{"formula": "wurtzite AlN with Zn on 8.33% of the cation sites and Ge on 8.33% of the cation sites", "case": "stress-free, one quasi-random Al40Zn4Ge4N48 cell, single domain", "xc": "r²SCAN", "remark": "not checked against measurements", "e33 piezoelectric coefficient [C/m2]": 1.32, "e31 piezoelectric coefficient [C/m2]": -0.54, "e15 piezoelectric coefficient [C/m2]": -0.31, "piezoelectric stress constant e31,f of a clamped thin film [C/m2]": -0.90}
{"formula": "wurtzite AlN with La on 8.33% of the cation sites, with the dopants filling whole columns along c", "case": "stress-free, Al44La4N48 cell, single domain", "xc": "LDA", "remark": "not checked against measurements", "e33 piezoelectric coefficient [C/m2]": 1.18, "e31 piezoelectric coefficient [C/m2]": -0.57, "e15 piezoelectric coefficient [C/m2]": -0.55, "piezoelectric stress constant e31,f of a clamped thin film [C/m2]": -0.89}